Computed values

crystal; case; functional; remark; fourth-layer segregation energy between the dimer rows, referenced to the ninth layer, negative if favourable [eV]
clean Si(001)-(2×1) surface with As as the topmost atomic layer; neutral S atom on Si's site, 2.36 nm² surface cell; RPBE//r2SCAN+rVV10; "r2SCAN+rVV10 missed its lab check; may include the trapping of the dopant's carrier; the dopant has lost some of that site's bonds"; 0.01